DFT-r2SCAN predicts that an O atom (of a hydroxyl; neighbours Ga at 1.95 Å (which has 4 O), In at 2.33 Å (6 O), In at 2.34 Å (6 O); H at 0.978 Å; 0.98 Å from the defect) at an O vacancy holding two H (charge +2; as one H on metal and a hydroxyl; the missing O was bonded to 4 In; nearest metals In at 2.1 Å, In at 2.2 Å, In at 2.5 Å, In at 2.6 Å and Ga at 3.6 Å) in amorphous indium gallium oxide with an atomic In:Ga ratio of 2:1 (remark: such values missed their lab check; a learned potential made the glass) has a NQCC C_Q for ¹⁷O of -5.26 MHz and an asymmetry ηQ of the quadrupole coupling tensor of 0.59.

DFT-r2SCAN predicts that an O atom (bonded to 2 Ga and 1 Zn; 3.01 Å from the defect) at an O vacancy holding one H (charge +1; as H on metal; the missing O was bonded to 1 In, 1 Ga and 2 Zn; nearest metals In at 2.0 Å, Zn at 2.1 Å, Zn at 2.3 Å, Ga at 2.5 Å and In at 3.6 Å) in amorphous In-Ga-Zn oxide (In:Ga:Zn = 3:2:1) (remark: such values missed their lab check; a learned potential made the glass; includes a lasting rearrangement of the glass) has a NQCC C_Q for ¹⁷O of 6.00 MHz and an asymmetry ηQ of the quadrupole coupling tensor of 0.15.

HSE06 on r²SCAN geometries predicts that an O atom (bonded to 2 Ga and 1 Zn; to 2 Ga and 2 Zn without the defect; 3.72 Å from the defect) at interstitial H (charge -1; as a hydroxyl; nearest metals Zn at 2.3 Å, Ga at 2.5 Å, In at 2.7 Å, In at 3.0 Å and Ga at 3.1 Å) in amorphous 2:3:1 indium-gallium-zinc oxide (remark: such values missed their lab check; a learned potential made the glass; it may ionize in a larger cell; metals trap two of the electrons, and in HSE06 such forms are almost never as stable as charge +1; includes a lasting rearrangement of the glass) has a NQCC C_Q for ¹⁷O of 5.91 MHz.

DFT-r2SCAN predicts that an O atom (bonded to 4 Zn; 3.09 Å from the defect) at interstitial H (charge -1; as H on metal; nearest metals Zn at 1.6 Å, Zn at 1.6 Å, Zn at 2.8 Å, Zn at 2.9 Å and Zn at 3.2 Å) in amorphous gallium zinc oxide with an atomic Ga:Zn ratio of 1:5 (remark: such values missed their lab check; a learned potential made the glass; usually not the lowest form at this charge; includes a lasting rearrangement of the glass) has a NQCC C_Q for ¹⁷O of -1.82 MHz and an asymmetry ηQ of the quadrupole coupling tensor of 0.76.

LAK on r²SCAN geometries predicts that an O atom (bonded to 2 Ga and 1 Zn at 1.82 to 1.98 Å) in amorphous gallium zinc oxide with an atomic Ga:Zn ratio of 5:1 (non-defective cell, melt-quench realization 8) (remark: such values missed their lab check; a learned potential made the glass) has a NQCC C_Q for ¹⁷O of 4.30 MHz.

DFT-r2SCAN gives an O atom (bonded to 4 Zn; 3.96 Å from the defect) at interstitial H (charge -1; as H on metal; nearest metals Zn at 1.7 Å, Ga at 1.9 Å, Zn at 2.1 Å, Ga at 2.4 Å and Zn at 2.9 Å) in amorphous 1:3:6 indium-gallium-zinc oxide (remark: such values missed their lab check; a learned potential made the glass; usually not the lowest form at this charge) a NQCC C_Q for ¹⁷O of 1.33 MHz and an asymmetry ηQ of the quadrupole coupling tensor of 0.34.

r²SCAN with semicore states predicts that an O atom (bonded to 2 Ga and 1 Zn at 1.81 to 1.99 Å) (the lower in coupling of 2 such) in amorphous gallium zinc oxide with an atomic Ga:Zn ratio of 2:1 (non-defective cell, melt-quench realization 6) (remark: such values missed their lab check; a learned potential made the glass; the sign means little, as η is near 1) has a NQCC C_Q for ¹⁷O of -2.51 MHz.

DFT-r2SCAN gives an O atom (bonded to 1 In, 1 Ga and 1 Zn; 3.42 Å from the defect) at an O vacancy (charge +2; the missing O was bonded to 1 In, 1 Ga and 1 Zn; nearest metals Ga at 2.0 Å, Zn at 2.3 Å, In at 2.8 Å, Ga at 3.1 Å and Zn at 3.1 Å) in amorphous 1:4:1 indium-gallium-zinc oxide (remark: such values missed their lab check; a learned potential made the glass; includes a lasting rearrangement of the glass) a NQCC C_Q for ¹⁷O of 5.86 MHz and an asymmetry ηQ of the quadrupole coupling tensor of 0.75.

HSE06 on r²SCAN geometries gives an O atom (bonded to 2 In and 2 Ga; 3.90 Å from the defect) at interstitial H (charge +1; as a hydroxyl; nearest metals Ga at 2.6 Å, Ga at 2.6 Å, Ga at 2.7 Å, Ga at 3.1 Å and In at 3.3 Å) in amorphous In-Ga oxide (In:Ga = 1:2) (remark: such values missed their lab check; a learned potential made the glass; includes a lasting rearrangement of the glass) a NQCC C_Q for ¹⁷O of 1.92 MHz.

HSE06 on r²SCAN geometries predicts that an O atom (bonded to 3 In and 1 Zn; 3.92 Å from the defect) at an O vacancy (charge +2; the missing O was bonded to 3 In; nearest metals In at 2.2 Å, In at 2.5 Å, In at 3.1 Å, Ga at 3.5 Å and In at 3.5 Å) in amorphous 3:1:1 indium-gallium-zinc oxide (remark: such values missed their lab check; a learned potential made the glass) has a NQCC C_Q for ¹⁷O of -2.64 MHz.

r²SCAN with semicore states predicts that an O atom (bonded to 2 In and 2 Ga at 1.88 to 2.26 Å) in amorphous indium gallium oxide with an atomic In:Ga ratio of 1:1 (non-defective cell, melt-quench realization 8) (remark: such values missed their lab check; a learned potential made the glass) has a NQCC C_Q for ¹⁷O of 2.26 MHz.

DFT-r2SCAN predicts that an O atom (bonded to 3 In and 1 Zn; 3.40 Å from the defect) at an O vacancy with one H 2.1 Å away (charge -1; as H on metal; the missing O was bonded to 3 In and 1 Zn; the metals nearest to the vacant site are Zn at 1.7 Å, In at 1.7 Å, In at 2.1 Å, In at 2.6 Å and Zn at 3.6 Å) in amorphous In-Ga-Zn oxide (In:Ga:Zn = 2:1:2) (remark: such values missed their lab check; a learned potential made the glass; it may ionize in a larger cell; metals trap two of the electrons, and in HSE06 such forms are almost never as stable as charge +1) has a NQCC C_Q for ¹⁷O of -3.12 MHz and an asymmetry ηQ of the quadrupole coupling tensor of 0.63.

LAK on r²SCAN geometries predicts that an O atom (bonded to 2 In and 1 Zn at 2.00 to 2.10 Å) in amorphous In-Zn oxide (In:Zn = 5:1) (defect-free, quenched sample 4) (remark: such values missed their lab check; a learned potential made the glass) has a NQCC C_Q for ¹⁷O of 3.11 MHz.

HSE06 on r²SCAN geometries predicts that an O atom (bonded to 3 Ga; 2.92 Å from the defect) at interstitial H (charge -1; as H on metal; nearest metals Ga at 1.5 Å, Ga at 2.7 Å, Ga at 2.9 Å, In at 3.2 Å and Ga at 3.3 Å) in amorphous indium gallium oxide with an atomic In:Ga ratio of 1:5 (remark: such values missed their lab check; a learned potential made the glass; usually not the lowest form at this charge; includes a lasting rearrangement of the glass) has a NQCC C_Q for ¹⁷O of 7.13 MHz.

r²SCAN with semicore states gives an O atom (bonded to 1 In, 1 Ga and 1 Zn at 1.83 to 2.11 Å) in amorphous 1:1:2 indium-gallium-zinc oxide (non-defective cell, melt-quench realization 8) (remark: such values missed their lab check; a learned potential made the glass) a NQCC C_Q for ¹⁷O of -4.69 MHz.

LAK on r²SCAN geometries gives an O atom (bonded to 2 In and 1 Zn; 3.49 Å from the defect) at interstitial H (charge -1; as H on metal; nearest metals Zn at 1.6 Å, Zn at 1.6 Å, In at 2.9 Å, In at 2.9 Å and In at 3.2 Å) in amorphous In-Zn oxide (In:Zn = 1:1) (remark: such values missed their lab check; a learned potential made the glass; usually not the lowest form at this charge; includes a lasting rearrangement of the glass) a NQCC C_Q for ¹⁷O of 5.19 MHz.